DFT-HSE06 gives Zr8TaW in P-1, #2 a K0 of 100 GPa.